Calculated properties

With ωB97M-V/C-PCM//B3LYP-D4 with no outer waters, we obtain for the aqueous-phase conversion of [WO(O₂)₂(OH)₂]²⁻ to [WO(O₂)₃]²⁻ with uptake of one H₂O₂ and release of 2 H₂O (ligand, in any protonation state: peroxide) (remark: not checked against measurements, and ωB97M-V/SMD's mean absolute error on binding constants is 8.1 log units) a common logarithm of the reaction equilibrium constant at 25 °C of 5.2.

With ωB97M-V/C-PCM//B3LYP-D4 with no outer waters, we obtain for the aqueous equilibrium [WO4]²⁻ + H3PO4 + H2O ⇌ [WO2(HPO4)(OH)2(H2O)]²⁻ (ligand, in any protonation state: phosphate) (remark: not checked against measurements, and ωB97M-V/SMD's mean absolute error on binding constants is 8.1 log units) a common logarithm of the reaction equilibrium constant at 25 °C of 13.8.

Calculations on [WO(C₂O₄)(OH)₂(H₂O)](aq) + C₂H₂O₄ ⇌ [WO₂(C₂HO₄)(C₂H₂O₄)(OH)(H₂O)](aq) (ligand, in any protonation state: oxalate) with ωB97M-V/C-PCM//B3LYP-D4 with no outer waters (remark: not checked against measurements, and ωB97M-V/SMD's mean absolute error on binding constants is 8.1 log units) yield a common logarithm of the reaction equilibrium constant at 25 °C of -6.7.

Calculations on the substitution step from [Hf(C₂O₄)(OH)₂(H₂O)₃] + C₂H₂O₄ to [Hf(C₂O₄)₂(H₂O)₄] + H₂O in water (ligand, in any protonation state: oxalate) with ωB97M-V/SMD//B3LYP-D4 with no outer waters (remark: not checked against measurements, and ωB97M-V/SMD's mean absolute error on binding constants is 8.1 log units) yield a common logarithm of the reaction equilibrium constant at 25 °C of 11.2 and a Δ_rG° at 25 °C of -64.0 kJ/mol.

Calculations on the substitution step from [Zr(OH)₄(H₂O)₂] + C₂H₄O₃ to [Zr(C₂H₂O₃)(OH)₂(H₂O)₃] + H₂O in water (ligand, in any protonation state: glycolate) with PBE0-D3(BJ)/SMD//B3LYP-D4 with 12 explicit outer waters (remark: not checked against measurements, and ωB97M-V/SMD's mean absolute error on binding constants is 1.8 log units) yield a common logarithm of the reaction equilibrium constant at 25 °C of 9.5.

Calculations on the aqueous ligand substitution [TeCl₂(OH)₂(H₂O)] + H⁺ + Cl⁻ → [TeCl₃(OH)(H₂O)] + H₂O with ωB97M-V/SMD//B3LYP-D4 with 12 explicit outer waters plus a DLPNO-CCSD(T) correction found without them (remark: not checked against measurements, and ωB97M-V/SMD's mean absolute error on binding constants is 1.8 log units) yield a common logarithm of the reaction equilibrium constant at 25 °C of -2.1.

Calculations on the aqueous equilibrium [VO2(H2O)4]⁺ + Cl⁻ + H⁺ ⇌ [VOCl(OH)(H2O)3]⁺ + H2O with ωB97M-V/SMD//B3LYP-D4 with 12 explicit outer waters plus a DLPNO-CCSD(T) correction found without them (remark: not checked against measurements, and ωB97M-V/SMD's mean absolute error on binding constants is 1.8 log units) yield a common logarithm of the reaction equilibrium constant at 25 °C of -8.2.

Calculations on the aqueous complexation of [Hf(OH)₂(H₂O)₆]²⁺ by HF yielding [HfF(OH)(H₂O)₅]²⁺ + 2 H₂O with r2SCAN-D4/SMD//B3LYP-D4 with 12 explicit outer waters (remark: not checked against measurements, and ωB97M-V/SMD's mean absolute error on binding constants is 1.8 log units) yield a common logarithm of the reaction equilibrium constant at 25 °C of 8.7.

With ωB97M-V/SMD//B3LYP-D4 with no outer waters, we obtain for the aqueous equilibrium [MoO3(O2)]²⁻ + H2O2 ⇌ [MoO2(O2)2]²⁻ + H2O (ligand, in any protonation state: peroxide) (remark: not checked against measurements, and ωB97M-V/SMD's mean absolute error on binding constants is 8.1 log units) a common logarithm of the reaction equilibrium constant at 25 °C of 4.5 and a Δ_rG° at 25 °C of -25.4 kJ/mol.

Calculations on [NbF₄(OH)(H₂O)](aq) + HF ⇌ [NbF₅(H₂O)₂](aq) with ωB97M-V/C-PCM//B3LYP-D4 with no outer waters (remark: not checked against measurements, and ωB97M-V/SMD's mean absolute error on binding constants is 8.1 log units) yield a common logarithm of the reaction equilibrium constant at 25 °C of 1.7.

With ωB97M-V/C-PCM//B3LYP-D4 with no outer waters and a literature proton hydration energy, we obtain for the aqueous equilibrium [TiOCl2(H2O)3] + Cl⁻ + H⁺ ⇌ [TiCl3(OH)(H2O)2] + H2O (remark: not checked against measurements, and ωB97M-V/SMD's mean absolute error on binding constants is 8.1 log units; a structure keeps a stray imaginary mode) a common logarithm of the reaction equilibrium constant at 25 °C of -1.4.

Calculations on the aqueous equilibrium [HfF4(OH)2]²⁻ + HF ⇌ [HfF5(OH)]²⁻ + H2O with PBE0-D3(BJ)/SMD//B3LYP-D4 with 12 explicit outer waters (remark: not checked against measurements, and ωB97M-V/SMD's mean absolute error on binding constants is 1.8 log units) yield a common logarithm of the reaction equilibrium constant at 25 °C of 6.6.